Computed values

[Boltzmann equation in r²SCAN] ZnCu2GeSeS3 in Cm, no. 8: share of the lattice thermal conductivity that is tunnelling between modes at 300 K by the Boltzmann equation in r2SCAN = 1.70 %, ratio of the lattice thermal conductivity in r2SCAN at 300 K in the best direction to that in the worst = 1.21, lattice thermal conductivity in r2SCAN at 300 K in the worst direction = 6.93 W/(m K), mean width of the phonons, as a share of their frequency, in r2SCAN at 300 K = 2.5 %, mean lattice thermal conductivity at 300 K by the Boltzmann equation in r2SCAN = 7.43 W/(m K)
[Boltzmann equation in r²SCAN+rVV10] ZnCa2P2 in Cmc21, no. 36: share of the lattice thermal conductivity that is tunnelling between modes at 300 K by the Boltzmann equation in r2SCAN = 6.01 %, ratio of the best direction's lattice thermal conductivity to the worst's at 300 K by the Boltzmann equation in r2SCAN = 2.12, lattice thermal conductivity in its worst direction at 300 K by the Boltzmann equation in r2SCAN = 2.12 W/(m K), mean width of the phonons, as a share of their frequency, at 300 K by the Boltzmann equation in r2SCAN = 1.85 %, mean lattice thermal conductivity at 300 K by the Boltzmann equation in r2SCAN = 3.24 W/(m K)